First-principles data

Q: What does RPBE//r2SCAN+rVV10 give for the reaction 1/2 S2(g) → S(surface) on initially bare Nb(110), after adsorbing 13.0 S per nm² (0.92 nm² cell) (remark: r2SCAN+rVV10 missed its lab check; a rebuilt layer, which a real surface needn't reach)?
A: The mean reaction energy (from zero up to this coverage) is -2.76 eV and the mean reaction energy (from 9.8 per nm² up to this coverage) is -2.08 eV.

Task: estimate the RPBE on r2SCAN geometries result for the recoil ejection of H from the surface of (110) surface of molybdenum, initially bare, with 1.2 hydrogen atoms added per square nanometer (topmost H, bonded to 3 Mo atoms of the slab, initial velocity along the outward normal, 0.84 nm² supercell, T = 0 K) (remark: the same calculation in r2SCAN missed its lab check on differences between elements' cohesive energies).
Answer: frozen-atom removal energy (to take neutral H far away with every atom frozen) 2.89 eV